K2AgSb in R3m by r2SCAN with spin-orbit coupling -> overall share of the conduction edge's spins on one axis in r2SCAN 50 %, valley splitting of the valence edge in r2SCAN 0.000 meV
tetragonal cuprous mercuric iodide (Cu2HgI4) in P-4m2, tetragonal by r2SCAN with spin-orbit coupling -> overall share of the conduction edge's spins on one axis in r2SCAN 50 %, valley splitting of the valence edge in r2SCAN 0.000 meV